We ran WC on Au4In4Te3Se5 (P1) (remark: doubtful: it includes the strain energy of another functional's geometry) and found that its energy of mixing from AuInTe2 and AuInSe2 in the I-42m structure is 2.131 meV/atom.